{"compound": "bare Ru(0001)", "system": "reaction ethanedithiol → C2H5S2* + H* (by S-H scission; ethanedithiol = 1,2-ethanedithiol), 1.01 nm² cell", "method": "r2SCAN+rVV10", "remark": "not checked against measurements", "energy change from isolated reactants to adsorbed products, surface annealed [eV]": -4.40}
{"compound": "TaCl5(ads) on a-InGaZnO4, OH site density 6.9 /nm²", "system": "coverage 0.86 × 10¹⁴ cm⁻², molecular state", "method": "r2SCAN+rVV10", "remark": "one small patch, and a learned potential made the glass; the surface is metastable, as it has a lower form; at best metastable, as a reacted form is lower in r2SCAN+rVV10; a bond of the surface opens", "net QTAIM charge of the adsorbate [e]": -0.29, "VL shift upon adsorption [eV]": 1.28}
{"compound": "chlorinated (-111) facet of m-HfO2 carrying 9.2 Cl per square nanometre", "system": "reaction Hf* + 4 Cl* + 4 HI(g) → Hf vacancy + HfI4(g) + 4 HCl(g) at a top Hf atom (originally bonded to 4 O and 3 Cl), cell area 1.31 nm²", "method": "rev-vdW-DF2//r2SCAN+rVV10", "remark": "r2SCAN+rVV10 missed its lab check on which materials etch; includes the strain of a crowded layer; may include a rearrangement of the surface", "energy change of the overall reaction per etched atom [eV]": 1.38}
{"compound": "TiSi2", "space_group": "Fddd", "system": "off-center substitutional B at the Ti site, a < b < c", "method": "LAK + defect scattering theory", "remark": "not checked against measurements; another form has nearly the same energy", "Δρ_0,avg/c in the dilute limit [μΩ cm per at.%]": 24.9}
{"compound": "amorphous In-Ga-Zn-O (In:Ga:Zn = 10:1:1)", "system": "O atom (bonded to 2 In and 1 Ga at 1.82 to 2.08 Å), defect-free, melt-quenched sample 2", "method": "HSE06 on r2SCAN geometries", "remark": "such values missed their lab check; a learned potential made the glass", "NQCC C_Q for ¹⁷O [MHz]": 5.19}
{"compound": "H-passivated Si(111)", "system": "reaction Si3H8(g) + H* → Si2H5* + SiH4(g) (exchange with a surface group; the molecule's Si atom gives one of its own H atoms to the leaving group, and takes the surface's) at a surface Si atom, simulation cell of area 1.15 nm²", "method": "HSE06-D3(BJ)//r2SCAN+rVV10 with a ωB97M-V cluster correction", "remark": "not checked against measurements", "E_ads before reaction (negative = bound) [eV]": -0.43, "overall reaction energy ΔE (isolated reactants → isolated products) [eV]": -0.50, "net energy change for adsorption plus surface reaction, starting from separated reactants and excluding product desorption [eV]": -0.74, "E_des of the gas-phase product [eV]": 0.23}
{"compound": "OSG (SiCOH) with a Si-CH2-Si to Si-O-Si ratio of 1:3 (Si32C16O48H32 cell)", "system": "reaction Si-C + HCl → Si-Cl + H-C of one molecule with one Si-C bond, site selected as typical, Si–C distance 1.86 Å, first shell of 2 O and 2 C for the attacked Si, 2 H and 2 Si for the leaving C, Si–C–neighbor angles 107°, 110°, 115°", "method": "PBE0-D3(BJ) on r2SCAN+rVV10 geometries", "remark": "not checked against measurements; the glass is a bond-switching model", "energy of the pre-reaction complex relative to the gas-phase molecule and the bare glass [eV]": 0.06}
{"compound": "rearranged NH2/NH-terminated amorphous Si3N4 after adsorption of 5.2 HCl/nm²", "system": "cell area 1.16 nm²", "method": "HSE06//r2SCAN+rVV10", "remark": "a rebuilt layer, which a real surface needn't reach; one patch of a glass that a learned potential made", "highest occupied energy level in the top half of the slab with respect to vacuum [eV]": -6.32, "vacuum-referenced CBM projected on the upper half of the slab [eV]": -1.15}
{"compound": "4H-SiC", "space_group": "P6_3mc", "system": "V_C–Ge_Si complex, 4H polytype, charge -1, spin 1/2, on the hexagonal site of C and the hexagonal site of Si, about C1 symmetry, nucleus: Si with 3 C at 1.91 to 2.02 Å and 1 Si at 2.56 Å, 2.96 Å from the atom with the most spin", "method": "HSE06 hybrid DFT", "Voronoi atomic spin population ρ [electrons]": 0.074, "N_s↑ − N_s↓ in the atom's PAW sphere [electrons]": -0.001, "l = 1 component of the spin population in the atom's PAW sphere [electrons]": 0.001, "integrated d spin density inside the atomic PAW sphere [electrons]": 0.015}
{"compound": "rock-salt phase of MgO", "system": "(111) film clamped to the lattice of TiN, space group R-3m, pseudocubic axes a ≤ b ≤ c, single domain at 0 K and fixed strain", "method": "DFT-LDA", "remark": "not checked against measurements; functionals give different space groups; r2SCAN+rVV10 misses the rise in permittivity seen in real (Be,Mg)O films", "relative permittivity normal to the film between −1 and +1 MV/cm": 9.50, "field-induced polarization perpendicular to the film at 1 MV/cm [μC/cm2]": 0.75, "dielectric energy storage density under a field of 1 MV/cm perpendicular to the film [J/cm³]": 0.37}
{"compound": "substrate-free ZrO2 film with a thickness of 6 cation layers, cut parallel to the (001) plane of the polar Pca21 crystal", "system": "polar c axis, +3% in-plane biaxial strain, 1 OH⁻ on the P+ face and 1 H⁺ on the P− face per 28 Å²", "method": "r2SCAN+rVV10", "remark": "not checked against measurements; sensitive to the arrangement of H", "E_vac at the face with positive polarisation charge referenced to E_vac at the face with negative polarisation charge [eV]": 0.49}
{"compound": "MgF2(110)", "system": "reaction Mg(HCOO)* + F* + HCOOH(g) → Mg(HCOO)2* + HF(g) at a top Mg atom (originally bonded to 5 F), 1.58 nm² cell", "method": "RPBE//r2SCAN+rVV10", "remark": "not checked against measurements; a state may be metastable", "reaction energy of the ligand uptake step [eV]": 0.84}
{"compound": "heavily doped InGaZnO4 (R3m) in which 1.4×10²¹ zirconium atoms per cm³ replace 11.1% of the indium atoms", "system": "crystalline, Ga and Zn in distinct layers, ordered neutral dopants, lattice constants fixed at pristine r2SCAN values, SOC neglected", "method": "LAK on r2SCAN geometries", "remark": "not checked against measurements", "Fermi velocity relative to that of the undoped band, corrected for supercell zone folding": 0.97, "retained spectral weight (unfolded band, Fermi surface) [%]": 96, "projection of the band onto Zr atoms at the Fermi surface [%]": 1.2, "wavefunction weight of the undoped band on the replaced atom at k_F [%]": 2.9}
{"compound": "O vacancy in a-Ga2O3", "system": "S3 (180-atom structural model)", "method": "HSE06 (relaxed in HSE06) + transition-state theory with r2SCAN prefactors", "remark": "a learned potential made the glass; not checked against measurements", "log D (base 10, D in cm²/s) at 100 °C with E_F pinned at the CBM and trapping in the 0 charge state": -32.2, "log D (base 10, D in cm²/s) at 200 °C with E_F pinned at the CBM and trapping in the 0 charge state": -25.8, "log D (base 10, D in cm²/s) at 300 °C with E_F pinned at the CBM and trapping in the 0 charge state": -21.6, "log D (base 10, D in cm²/s) at 400 °C with E_F pinned at the CBM and trapping in the 0 charge state": -18.6}
{"compound": "Zr at the Σ3 (111)[1-10] symmetric tilt grain boundary in bcc Mo", "system": "one solute atom per 0.69 nm²", "method": "r2SCAN meta-GGA", "remark": "only its sign was checked against measurements", "effect of solute on work of separation, per solute atom, Rice-Wang (positive = cohesion-enhancing, negative = embrittling), ground-state solute site on either fracture surface [eV]": -0.51, "W_sep(segregated) − W_sep(clean), solute at the lowest-energy site on either fracture surface [J m-2]": -0.12}
{"compound": "sapphire (Al2O3)", "system": "point defect Os_Al, spin-polarized, total moment 1 μB at charge state -4 and 2 μB at charge state -5, not the lowest-energy structure but a metastable one at charge state -4", "method": "r2SCAN meta-GGA", "remark": "one charge is never the lowest (negative U); the same atoms are lower as another defect; an unsure charge correction; such barriers missed their lab check, and real ones can be far lower", "classical electron capture barrier at charge -4 from the configuration coordinate diagram [eV]": 0.04, "Marcus activation energy for electron capture by the defect in charge state -4 [eV]": 0.03, "Marcus barrier height for hole trapping at the defect with charge -5 [eV]": 2.16}